Calculated properties

Cu2Pt5Ge in Cmmm
functional: r²SCAN, with independent particles
extinction coefficient k of the film at 248 nm: 2.01
film n at 248 nm: 1.77

Sn2Zn3Mg2 in R3m
functional: r²SCAN+rVV10, with independent particles
extinction coefficient k of the film at 248 nm: 2.64
film n at 248 nm: 0.35

InTi3O in Pm-3m
functional: r²SCAN, with independent particles
extinction coefficient k of the film at 248 nm: 2.04
film n at 248 nm: 2.04

ZrLa6O12 in R-3
functional: r²SCAN, with independent particles
extinction coefficient k of the film at 248 nm: 0.08
film n at 248 nm: 2.46

CaCu3Sn4O12 in Im-3
functional: r²SCAN+U with the gap of HSE06, with independent particles
extinction coefficient k of the film at 248 nm: 0.52
film n at 248 nm: 2.18

alpha-VO(SO4) in P4/n
functional: r²SCAN+U with the gap of HSE06, with independent particles
extinction coefficient k of the film at 248 nm: 0.01
film n at 248 nm: 2.08

PbSi3Te4 in R3m
functional: r²SCAN+rVV10 with the gap of HSE06, with independent particles
extinction coefficient k of the film at 248 nm: 2.56
film n at 248 nm: 1.40

Zr2CAs in P63/mmc
functional: r²SCAN+rVV10, with independent particles
extinction coefficient k of the film at 248 nm: 2.08
film n at 248 nm: 2.22